When Gd4BiO4Cl (space group Cmmm) is calculated with r2SCAN+rVV10, the density is 8.09 g/cm³, the energy above competing phases is -17 meV/atom and the cohesive energy is 6.40 eV/atom.